DFT results

| crystal | space group | method | formation energy from the elements [eV per atom] |
|---|---|---|---|
| Na2CrF4 | P21/c, No. 14 | r2SCAN+U | -2.87 |